[LDA] VZn3Ga3 (space group R-3m), neutral Zn-on-V antisite, 28-atom cell: mean density of states in a window of roughly ±0.4 eV centred on E_F = 0.329 states/eV per atom
[LDA] CaY2Cu2Al7 (space group R-3m), Cd on the Al site (6-fold site), 1/28 substitution: mean density of states in a window of roughly ±0.4 eV centred on E_F = 0.420 states/eV per atom
[PBEsol] HfWN (space group P3m1), (11-20) surface, 6.2 Å film: surface energy = 2.67 J m-2
[LDA] YScTa2O8 (space group P2) (remark: doubtful: it includes the strain energy of another functional's geometry): formation enthalpy = -3.58 eV atom⁻¹